When Re at the Cu Σ3 (112)[11̄0] symmetric tilt GB (fcc) (one segregated atom for every 0.63 nm² of boundary) is calculated with RPBE (remark: the same calculation in r2SCAN missed its lab check), the segregation energy at the most stable site, relative to a substitutional site in bulk Cu (negative = favorable segregation) is -0.08 eV.
When Al on Si's site next to N on O's site in α-quartz SiO2 in P3221 (in its lowest form at each charge) is calculated with DD-r2SCAN (remark: depends on the cell's size; not checked against measurements), the relaxation volume ΔV_rel of the +1 charge state, Fermi energy at the valence band edge is -5.8 Å^3 and the defect relaxation volume in charge state +1 at EF = E_CBM is 14.9 Å^3.
When GaN(0001), with three F for every four top Ga atoms, after adsorbing 7.6 HF per nm² (1.05 nm² cell) is calculated with r2SCAN+rVV10 (remark: a rebuilt layer, which a real surface needn't reach; the polar slab has an unscreened field), the average Bader charge, before surface modification, on surface F atoms that receive 1 added H is -0.75 e and the final-state mean Bader charge of surface fluorine bonded to 1 added H is -0.77 e.
We ran harmonic transition-state theory on optB88-vdW//rev-vdW-DF2 on the dissociation of adsorbed SiH₂Cl₂ into adsorbed SiH₂Cl and Cl on the F-covered, Si-terminated TaSi₂(101̄2) surface (15.7 F nm⁻²) (simulation cell of 1.53 nm² in the surface plane) (remark: the same calculation in rev-vdW-DF2 missed its lab check on clean surfaces' barriers; the surface itself rearranges; the layer rearranges into a lower form than its reference; it may split as it lands; the layer has a lower arrangement that the search missed; counts from the reactant's rearranged layer; the top may be too high, as its layer is in a higher form than the reactant's; the search may have missed a lower arrangement of the layer; may include a further rebuilding of the surface) and found that its base-10 logarithm of the forward reaction rate constant in s⁻¹ at 200 °C is -21.0, its base-10 logarithm of the forward reaction rate constant in s⁻¹ at 300 °C is -15.3 and its base-10 logarithm of the forward reaction rate constant in s⁻¹ at 400 °C is -11.3.